Simulation summary

Calculations on a Cu-on-Al substitution (Cu_Al) in alpha-Al2O3 (R-3c) (charge -1, spin 1/2, about C1 symmetry, nucleus: Al with 6 O at 1.84 to 2.00 Å, 2.77 Å from the atom with the most spin) with PBEsol on HSE06 geometries yield a quadrupole coupling eQVzz/h of ²⁷Al of 1.69 MHz and a net spin on the atom (in its Voronoi cell) of -0.001 electrons. With PBEsol on HSE06 geometries, we obtain for a vacancy of Al next to a vacancy of N in wurtzite AlN (P63mc) (charge +3, spin 3/2, about Cs symmetry, nucleus: Al with 4 N at 1.87 to 1.89 Å, 1.89 Å from the atom with the most spin, mean of 2 alike, the lower in isotropic coupling's size of 2 such) (remark: a state with opposed spins is lower; the ground state is unsure) a quadrupole coupling eQVzz/h of ²⁷Al of 2.96 MHz and a net spin on the atom (in its Voronoi cell) of 0.002 electrons.